First-principles data

Crystal; Theory; Remark; Result
film of TiSi2 on Ga2AsSb(001); r2SCAN with HSE06 band edges; "this method failed a lab check: a barrier's change between two contacts on one III–V crystal; this method failed a lab check: a barrier's change between two nitrides or other such compounds on Si or Ge"; "n-type barrier height 0.0847 eV; p-type barrier height 0.327 eV"
film of Ca5Ge3 on Si(110); r2SCAN with HSE06 band edges; -; "n-type barrier height 0.606 eV; p-type barrier height 0.513 eV"
monolayer α-In2Se3 (octahedral In down) on Zn(0001); r2SCAN+rVV10 with HSE06 band edges; this method failed a lab check: a barrier's change between two contacts, against spectra; "n-type barrier height -0.531 eV; p-type barrier height 2.07 eV"
amorphous Si0.8B0.2O1.9 on a GaN substrate; r2SCAN with hybrid band edges; "a learned potential made the glass; this method failed a lab check: barrier for electrons"; conduction band offset (Si0.8B0.2O1.9 relative to GaN) 4.21 eV
Fm-3m TaC(100) on F-43m CuBr(110); r2SCAN+rVV10 with HSE06 band edges; this method failed a lab check: a barrier's change between two metals on one substrate; "n-type barrier height 0.803 eV; p-type barrier height 1.38 eV"
P63/mmc Ru(10-10) on P4/nmm SrTiN2(001); r2SCAN+rVV10 with HSE06 band edges; this method failed a lab check: a barrier's change between two metals on one substrate; "n-type barrier height 0.213 eV; p-type barrier height 1.70 eV"
NbC(100)/single-layer MoS2 contact; r2SCAN+rVV10 with HSE06 band edges; this method failed a lab check: a barrier's change between two contacts, against spectra; "n-type barrier height 0.199 eV; p-type barrier height 1.88 eV"
Pm-3m NbIr3(111) on Cmc21 Si2N2O(100); r2SCAN+rVV10 with HSE06 band edges; this method failed a lab check: a barrier's change between two metals on one substrate; "n-type barrier height 4.39 eV; p-type barrier height 2.26 eV"
Pnma NiGe(001) on P63/mmc MoSe2(0001); r2SCAN+rVV10 with HSE06 band edges; this method failed a lab check: a barrier's change between two metals on one substrate; "n-type barrier height 0.426 eV; p-type barrier height 0.975 eV"
Pnma Ru2Si(100) on I-42d CaGeN2(110), fit 2; r2SCAN+rVV10 with HSE06 band edges; this method failed a lab check: a barrier's change between two metals on one substrate; "n-type barrier height 2.19 eV; p-type barrier height 1.82 eV"
Ni3Ge on Si(111); r2SCAN with HSE06 band edges; -; "n-type barrier height 0.598 eV; p-type barrier height 0.521 eV"
P63/mmc Zr(10-10) on Pbca HfO2(010), fit 2; r2SCAN+rVV10 with HSE06 band edges; this method failed a lab check: a barrier's change between two metals on one substrate; "n-type barrier height 0.888 eV; p-type barrier height 5.12 eV"